gallium nitride (GaN), complex of a Si substitutional on Ga and a vacancy on the Ga sublattice, charge state -1, C1 symmetry | r2SCAN meta-GGA (remark: the defect has a further local mode, which wasn't calculated) | d_min(Si–N) at the defect 1.692 Å | total spin magnetic moment 1 Bohr magnetons